Crystal	Symmetry	Method	Formation energy per atom [eV/atom]
K₄FeTe₃	P2₁/m, no. 11	r2SCAN	-0.97
Zn₃MnVN₄	Pmn2₁, no. 31	r2SCAN	-0.45
Cu2Hg2SnO5	P-1	r2SCAN+U+rVV10	-0.89
Ge₃MoSe₆	P1, no. 1	r2SCAN+rVV10	-0.38
Ba₈Ta₇O₂₄	P3m1, no. 156	r2SCAN	-3.22
Nb₄V₁₂SiB₉	P4/mcc, no. 124	r2SCAN	-0.71
WP₂Se₇	C2, no. 5	r2SCAN+rVV10	-0.18
Ta3MoS8	Cm	r2SCAN+rVV10	-1.15
Ga₂TeF₄	P2₁/c, no. 14	r2SCAN	-2.25
Ge2TeS6	C2	r2SCAN+rVV10	-0.23
ZnPd₂SiO₅	P222₁, no. 17	r2SCAN	-1.59
ordered In₀.₅Ga₀.₅Sb₂	Cmc2₁, no. 36	r2SCAN+rVV10	-0.05